Calculated properties

Formula; Symmetry; Case; Theory; Remark; Isotropic part of the ¹⁷O hyperfine tensor [MHz]; Electron–nuclear dipolar coupling constant T for ¹⁷O (A∥ = A_iso + 2T) [MHz]; Oxygen-17 quadrupole coupling constant (QCC) [MHz]; Spin-up minus spin-down electron count in the atom's Voronoi cell [electrons]
polar orthorhombic HfO2; Pca21, orthorhombic; pair made of a C-on-O substitution and a C-on-O substitution, charge +1, spin 1/2, on the O site with 4 Hf at a mean 2.18 Å and the O site with 4 Hf at a mean 2.18 Å, about C1 symmetry, nucleus: O with 4 Hf at 2.12 to 2.26 Å, 2.82 Å from the atom with the most spin; DD-PBE0 on HSE06 geometries; the electron may be partly the host's own; -6.55; -2.32; -1.57; 0.018